DFT results

compound	system	theory	remark	result
reaction MoCp2Cl2* → MoCpCl2* + (Cp)* on Mo(110) precovered with 14.3 Zn per nm²	periodic surface cell of 1.75 square nanometres	optB88-vdW//rev-vdW-DF2	the same calculation in rev-vdW-DF2 missed its lab check on clean surfaces' barriers; the path may rise further; only an estimate, as no saddle converged	forward activation barrier from the adsorbed reactant 1.47 eV; ETS relative to the gas-phase reactant 0.11 eV
elementary step Rh(CH2CHCH2)3* → Rh(CH2CHCH2)2* + CH2CHCH2* on Rh(111) at an I precoverage of 3.8 nm⁻²	periodic surface cell of 1.57 square nanometres	r2SCAN+rVV10//rev-vdW-DF2	the same calculation in rev-vdW-DF2 missed its lab check on clean surfaces' barriers; only an estimate, as no saddle converged; the slab's lower magnetic state isn't used	forward activation barrier from the adsorbed reactant 0.20 eV; Ea of the reverse step, with the products adsorbed apart as the reference 2.30 eV
reaction Ir(CH2CHCHCH2)(Cp)* → Ir(cyclo[CCHCHCHCH])(CH2CHCHCH2)* + H* on Ir(211) precovered with 1.6 (Cp) per nm²	periodic surface cell of 1.82 square nanometres	rev-vdW-DF2	this method missed its lab check on clean surfaces' barriers; the barrier may be too high, as the path starts above the reactants' lowest state	forward activation barrier from the adsorbed reactant 0.82 eV; ETS relative to the gas-phase reactant -2.98 eV; ΔEa,app (covered − clean), with gas-phase reference states 1.18 eV
step HCOOH* → HCOO* + H* on p-cymene-precovered Ru(0001) (0.6 p-cymene/nm²)	1.59 nm² cell, cymene: p-cymene	RPBE//rev-vdW-DF2	-	forward activation barrier from the adsorbed reactant 0.32 eV; Ea of the reverse step, with the products adsorbed apart as the reference 1.18 eV